Computed values

Q: What does hybrid DFT (HSE06) give for an indium-for-tin substitution (In_Sn) in rutile tin dioxide [#136] (remark: a lower state may be missing; a charge may not be stable; the carriers may be the host's own; the host's gap may be too narrow; not checked against measurements)?
A: The transition level above valence band (+1/0) is 0.03 eV and the transition level below conduction band (+1/0) is 2.84 eV.

Q: What does optB88-vdW//rev-vdW-DF2 give for RuO adsorbed on Ru(0001) with a precoverage of 3.9 CO nm⁻² (1.02 nm² cell) (remark: the same calculation in rev-vdW-DF2 missed its lab check on clean surfaces)?
A: The formation energy (against Ru(s), H2O(g) and H2(g)) is 1.13 eV and the change in adsorption energy from the clean surface (positive if weaker) is 0.05 eV.

Q: What does PBE0-D3(BJ)//ωB97X-D3(BJ) give for gaseous C2F4 (name: tetrafluoroethylene) (remark: this method's mean absolute error is over its lab check's limit; the ion is at best metastable)?
A: The adiabatic electron affinity is -0.05 eV.

Task: estimate the ωB97M-V//ωB97X-D3(BJ) result for the breakup of the free In(SiCl3)Cl2⁻ ion into separated InCl2 and SiCl3⁻ fragments (remark: not checked against measurements).
Answer: dissociation energy at 0 K 1.95 eV

Q: What does r2SCAN+rVV10 give for the reaction Si-C + NH3 → Si-NH2 + H-C of one molecule with one Si-C bond in hydrogenated amorphous silicon carbon nitride (SiCN:H) with 21 at.% H (model composition Si46N32C26H28) (at one 1.92 Å bond picked for a low transition state, with the attacked Si bonded to 1 H, 1 N and 2 C, and the leaving C to 1 H and 3 Si at angles of 97°, 112° and 133° to the bond, with the molecule beside it, before it reacts) (remark: the glass is a bond-switching model)?
A: The Bader charge of the attacked Si is 2.88 e, the Bader charge of the leaving C is -2.08 e, the Bader charge of the molecule's N is -1.36 e and the Bader charge of the transferred H is 0.45 e.

Task: estimate the r2SCAN+rVV10 result for Sn vacancy (V_Sn) in an unsupported 1T-SnSe2 monolayer (remark: the carrier is lower when delocalised; such values missed their lab check).
Answer: transition level above valence band (-1/-2) 1.65 eV, transition level below conduction band (-1/-2) -0.55 eV and transition level relative to the vacuum level (-1/-2) -4.69 eV

Task: estimate the hybrid DFT (HSE06) result for a gallium-site vacancy (V_Ga) in β-gallium(III) oxide (charge +2, spin 3/2, on the Ga site with 4 O at a mean 1.84 Å, about C1 symmetry, nucleus: Ga with 6 O at 1.90 to 2.11 Å, 1.98 Å from the atom with the most spin) (remark: a lower, rearranged state exists; the state is in doubt; the ground state is unsure; the isotropic part lacks core polarization).
Answer: principal ⁶⁹Ga hyperfine value (smallest in size) -26.6 MHz, principal ⁶⁹Ga hyperfine value (middle in size) -26.9 MHz and principal ⁶⁹Ga hyperfine value (largest in size) -27.8 MHz

Task: estimate the transition-state theory on RPBE with PBEsol's prefactor result for a stepped Rh(100) surface with a single Cu adatom at a close-packed step (remark: the same calculation in r2SCAN+rVV10 missed its lab check on barriers; the prefactor is assumed, and may be tenfold off).
Answer: rate per path of descending the step by exchange (25 °C) 1.9e-09 s⁻¹, rate per path of descending the step by exchange (100 °C) 3.6e-05 s⁻¹, rate per path of descending the step by exchange (250 °C) 2.7 s⁻¹ and rate per path of descending the step by exchange (400 °C) 1400 s⁻¹

Task: estimate the HISS result for O interstitial in amorphous In-Zn-O (In:Zn = 1:1) (at a site where it rests at charge 0 as a peroxide ion, with O bonded to In at 2.19 Å, In at 2.23 Å, In at 2.30 Å, and O bonded to Zn at 1.99 Å, In at 2.27 Å) (remark: a learned potential made the glass; not checked against measurements, and a related check on crystals missed; a single hole may be bound too weakly; one site in one model; includes a lasting rearrangement of the glass).
Answer: transition level below conduction band (0/-1) 0.63 eV, transition level below conduction band (-1/-2) 1.74 eV, transition level above valence band (0/-1) 2.12 eV and transition level above valence band (-1/-2) 1.02 eV

Q: What does DD-PBE0 on HSE06 geometries give for a manganese-for-hafnium substitution (Mn_Hf) in m-hafnia (charge 0, spin 3/2, about C1 symmetry, nucleus: Hf with 7 O at 2.04 to 2.22 Å, 3.1 Å from the atom with the most spin)?
A: The net spin on the atom (in its Voronoi cell) is 0.003 electrons.

Q: What does r2SCAN-D4//ωB97X-D3(BJ) give for gaseous MoHCl2 (name: dichlorohydridomolybdenum) (remark: not checked against measurements)?
A: The vertical ionization energy is 8.80 eV, the adiabatic ionization energy is 8.65 eV, the vertical electron affinity is 1.72 eV, the adiabatic electron affinity is 2.33 eV and the anion vertical detachment energy is 2.81 eV.

Task: estimate the ωB97M-V//ωB97X-D3(BJ) result for the gas-phase dissociation ZnH(tBu)⁺ → ZnH + tBu⁺ (remark: not checked against measurements; unsure, as CCSD(T) disagrees).
Answer: dissociation energy at 0 K 1.16 eV